Calculated properties

At the DD-r2SCAN level, the Rh interstitial in zinc-blende AsGa (net spin moment: 1 μB for charge 0, 0 μB for charge -1) (remark: such values missed their lab check) shows a lattice relaxation energy in charge state 0, starting from the relaxed structure of charge state -1 of 0.32 eV and a lattice relaxation energy in charge state -1, starting from the relaxed structure of charge state 0 of 0.47 eV.

At the r2SCAN+rVV10 level, the Ir(111)/Pca2_1-Hf₀.₅Zr₀.₅O₂(111)/Ir(111) junction in short circuit (6 cation planes thick, ordered alloy, fcc Ir strained to fit the film, abrupt single-domain model, polarization counted from cubic fluorite, with 1/2 O removed for each outermost cation at its top interface, polarized toward the top interface) (remark: not checked against measurements) shows an electric field in the film perpendicular to the interfaces (positive in the polarisation direction) of -0.7 MV/cm.

At the r2SCAN ΔSCF level, an O atom (of a hydroxyl; neighbours Ga at 2.00 Å (which has 5 O), Zn at 2.10 Å (4 O), Zn at 2.15 Å (3 O); H at 0.987 Å; 0.99 Å from the defect) at interstitial H (charge -1; as a hydroxyl; nearest metals Zn at 2.6 Å, Zn at 2.6 Å, Zn at 2.6 Å, Ga at 2.6 Å and Zn at 2.8 Å) in amorphous mixed oxide of indium, gallium and zinc in the atomic proportions 1:3:6 (remark: a learned potential made the glass; it may ionize in a larger cell; metals trap two of the electrons, and in HSE06 such forms are almost never as stable as charge +1; includes a lasting rearrangement of the glass; without the cell's charged background, about 0.2 eV higher per unit of positive charge) shows an O 1s binding energy relative to the average for oxygen in the defect-free film of 0.81 eV.

According to DFT-HSE06, an Au–In defect pair (Au_Si–In_Si) in Si-I (minimum-energy configuration at every charge state) (remark: the spin is unsure) has a (0/−1) charge transition level above the VBM of 0.66 eV, a pressure coefficient of ε(0/-1) − E_V of -3 meV/GPa and a pressure coefficient of the depth of the (0/-1) charge transition level below the conduction band edge of -14 meV/GPa.

According to r2SCAN+rVV10//rev-vdW-DF2, the reaction AlH(CH3)2* → AlH(CH3)* + CH3* on Al/Sc-terminated Al3Sc(111) precovered with 5.2 I per nm² (1.16 nm² cell) (remark: this method puts whole depositions too far uphill; an adsorbed state may be short-lived) has a reaction energy for separately adsorbed reactants and products of -0.08 eV.

At the DFT-r2SCAN level, an unsaturated bond on a Si atom bonded to three other Si atoms, close to the interface of HfO₂ on Si(001) (0.6 Å into the Si from interface 1, the upper (001) face of Si against HfO2, total charge 0, reaction: Si-H + H′2 → Si-H′ + HH′) (remark: one path at one site in one model; an end point may not be fully relaxed; more than one step, with one saddle converged; the same calculation in HSE06 missed its lab check) shows a barrier for the forward reaction of 2.19 eV and a reverse barrier of 2.08 eV.

At the PBEsol on rescaled r2SCAN geometries level, an unsupported (110) film with a thickness of 0.73 nm, made of SiTa₂ (#140) (7-atomic-layer slab, both surfaces Ta-terminated, unrelaxed spacing of 0.75 Å to the subsurface Si layer, T = 300 K, transport along [001]) (remark: not checked against measurements) shows a width-normalised ballistic conductance for a chemical potential shift of -0.2 eV of 5.16 G₀/nm, a width-normalised ballistic conductance for a chemical potential shift of -0.1 eV of 5.41 G₀/nm, a width-normalised ballistic conductance for a chemical potential shift of +0.1 eV of 6.39 G₀/nm and a width-normalised ballistic conductance for a chemical potential shift of +0.2 eV of 6.37 G₀/nm.

At the ωB97M-V//r2SCAN+rVV10 level, the etch step (*O)2Si(OH)2 + HCl(g) + H2O(g) → (*O)2SiCl(OH) + H2O(g) + H2O(g) (HCl replacing OH, with H2O as the proton's relay) on α-quartz SiO2(0001) with 9.7 geminal silanols per nm² (1.44 nm² cell) (remark: r2SCAN+rVV10 missed its lab check on barriers; a higher saddle may lie on the way; the saddle covers only a later part of the step) shows an activation energy from the adsorbed state of 1.00 eV, a transition-state energy relative to the separated reactants of 0.31 eV and an overall barrier height with desorption, max(E_j − E_i) for state j after state i of 1.16 eV.

At the DFT-r2SCAN level, a C–P defect pair (C_Si–P_Si) in 3C-CSi (3C polytype, charge +1, Cs symmetry, local vibrational mode: the 5th highest of 6, mostly of atoms other than the defect's C and P, in a phonon gap) (remark: its lab check passed, but had no case like this) shows a wave number within the harmonic approximation of 699 cm-1, a harmonic wavenumber ν̃ with the defect's carbon-12 atom replaced by carbon-13 of 697 cm-1 and an ω_harm (¹²C → ¹³C at one C 1.67 Å from defect C) of 690 cm-1.

According to PBEsol ΔSCF on r2SCAN geometries, an Al–Be defect pair (Al_Ga–Be_Ga) in wurtzite GaN (#186) (charge -1, atom: Be with 4 N at 1.82 to 1.85 Å, part of the defect) (remark: such values missed their lab check, which had only other elements) has a Be 1s BE shift referenced to the beryllium-on-gallium defect with charge -1 of 0.06 eV.

At the rev-vdW-DF2 level, C49-TiSi₂(021), Si termination, with N in a subsurface interstitial site (axes a < c < b, the most weakly bound atom of an adsorbed layer of 4.9 N atoms/nm² (4 per cell), with the others left on the surface, most stable site up to 2.37 Å deep) (remark: the real surface would probably be partly covered by its own adatoms) shows a N vib. freq. (fixed host, min. of 3 modes) of 345 cm-1, a ν_mid(N) (middle of 3 modes, fixed host) of 380 cm-1 and a vibrational wavenumber of N in the frozen host (highest of its three modes) of 627 cm-1.

According to RPBE ΔSCF on r2SCAN+rVV10 geometries, an N atom (bonded to 2 H and C, and to Al of the surface) of intact adsorbed EtNH2 on clean (110)-oriented NiAl surface (adsorbate coverage of 1.08 per nm²) (remark: its lab check passed, but had no case like this) has a N 1s core-level binding energy relative to E_F (calibrated against one experimental peak) of 400.24 eV.

According to DD-PBE0 on HSE06 geometries, a Ga–La defect pair (Ga_Hf–La_Zr) in ordered Hf₀.₅Zr₀.₅O₂ (#7) (polar orthorhombic phase, Hf and Zr in alternate (001) planes, charge -1, spin 1/2, about C1 symmetry, nucleus: Ga with 5 O at 1.89 to 2.10 Å, part of the defect, 2.69 Å from the atom with the most spin) (remark: this charge is never the stable one) has a C_Q(⁶⁹Ga) of 15.3 MHz and a site spin magnetisation (Voronoi-cell integration) of -0.005 electrons.

According to RPBE, Ti diffusion along the (112̄3)[11̄00] symmetric tilt grain boundary in hcp Ru (remark: the same calculation in r2SCAN missed its lab check) has an energy penalty for substitutional occupancy by Ti relative to its most stable state there of 0.00 eV, an excess energy of the Ti_Ru–V_Ru defect complex over the most favorable Ti state there of 1.43 eV and a relative energy of the Ti interstitial or interstitialcy, referenced to the most stable Ti state there of 1.63 eV.

At the level of a collision-limit estimate on r2SCAN-D4//PBE0-D3(BJ), the gas-phase reaction ZrCpCl3 → ZrCpCl2 + Cl (remark: not checked against measurements) shows a log10 k_∞ (s⁻¹), upper bound, 200 °C of -34.1, a log10 k_∞ (s⁻¹), upper bound, 300 °C of -25.3 and a log10 k_∞ (s⁻¹), upper bound, 400 °C of -19.0.

At the r2SCAN ΔSCF on r2SCAN+rVV10 geometries level, a C atom (in C9H24N3Zr; bonded to 3 H and C; one of 3 alike) of the adsorbed product of the step O-H* + Zr(NEtMe)4 → O-Zr(NEtMe)3* + HNEtMe on hydroxyl-covered (0001) face of alpha-Al₂O₃ bearing 15.3 bridged OH groups per square nanometre (adsorbate coverage of 0.73 per nm²) (remark: its lab check passed, but had no case like this; the product may have lower forms) shows a C 1s core-level binding energy (CLBE, from the surface's pre-adsorption vacuum level, aligned to one measured peak) of 288.74 eV.

At the DFT-r2SCAN level, an O atom (bonded to 4 In; 3.89 Å from the defect) at an O vacancy holding one H (charge +1; as H on metal; the missing O was bonded to 4 In; nearest metals In at 1.9 Å, In at 2.2 Å, In at 2.2 Å, In at 2.7 Å and In at 3.4 Å) in a-In₂O₃ (remark: such values missed their lab check; a learned potential made the glass) shows a C_Q(¹⁷O) of -2.64 MHz and an asymmetry parameter η of the electric field gradient tensor of 0.47.

According to r2SCAN on HSE06 geometries, a Si–Ti defect pair (Si_N–Ti_Si) in β-N₄Si₃ (charge +3, spin 1, on the N site with 3 Si at a mean 1.74 Å, about Cs symmetry, nucleus: Si with 4 N at 1.72 to 1.78 Å, 3.99 Å from the atom with the most spin, mean of 2 alike) has a site spin magnetisation (Voronoi-cell integration) of 0.004 electrons.

At the LAK on r2SCAN geometries level, a Ga atom (bonded to 4 O and 1 H; to 5 O without the defect; 1.76 Å from the defect) at an O vacancy holding two H (charge +2; as one H on metal and a hydroxyl; the missing O was bonded to 2 Ga and 2 Zn; nearest metals Ga at 1.9 Å, Zn at 1.9 Å, Ga at 2.4 Å, Zn at 2.5 Å and Zn at 3.3 Å) in amorphous gallium zinc oxide with an atomic Ga:Zn ratio of 2:1 (remark: such values missed their lab check; a learned potential made the glass; the sign means little, as η is near 1) shows a C_Q(⁷¹Ga) of -17.4 MHz.

According to HISS, substitutional N on an O site near the amorphous HfO₂/amorphous In₃GaZn₂O₈ interface (6.4 Å into the amorphous In3GaZn2O8 from interface 1, at a site bonded to 1 Ga + 2 In + 1 Zn, Fermi level at the VBM of amorphous In3GaZn2O8, against N2 molecules and O2 molecules) (remark: one site in one model; not checked against measurements) has a ΔH_f (q = 0) of 5.02 eV and a ΔH_f (q = -1) of 7.41 eV.

According to DFT (LDA), rocksalt MgO with 2 Mg replaced by Be in a supercell of 16 formula units ((111) layer, ε_biaxial = +1%, one quasi-random configuration, SG P1, pseudocubic setting with a ≤ b ≤ c) (remark: the same calculation in r2SCAN+rVV10 missed its lab check; r2SCAN+rVV10 missed a lab check of how strain shifts anatase's soft mode) has a frequency of the a-polarised soft phonon of 446 cm-1, a ratio of the soft-mode dielectric strength to the ionic permittivity along a of 0.12 and a soft-mode fraction of the ionic dielectric constant along b of 0.18.

According to RPBE//rev-vdW-DF2, CHCHCCH(O)CH₂CH₂CC* + O* -> CCHCCH(O)CH₂CH₂CC* + OH* on Ir (100) has an activation energy relative to the separately adsorbed reactants of 0.89 eV.

At the ωB97M-V//ωB97X-D3(BJ) level, the gas-phase dissociative ionization e⁻ + BMe3(NHMe2) → BMe3 + HNMe2⁺ + 2 e⁻ (remark: not checked against measurements) shows a thermodynamic energy threshold E_thr at 0 K of 8.92 eV.

According to LAK on r2SCAN geometries, a Zn atom (neighbours O at 1.91, 1.96, 2.04 and 2.05 Å; nearest metal Ga at 2.98 Å; 2.41 Å from the defect) at interstitial H (charge +1; as a hydroxyl; nearest metals Zn at 2.4 Å, Ga at 2.5 Å, In at 2.7 Å, Zn at 2.8 Å and Zn at 2.9 Å) in amorphous In-Ga-Zn oxide (In:Ga:Zn = 1:2:1) (remark: such values missed their lab check; a learned potential made the glass) has a zinc-67 quadrupolar coupling C_Q of 27.1 MHz and an asymmetry parameter η of the electric field gradient tensor of 0.44.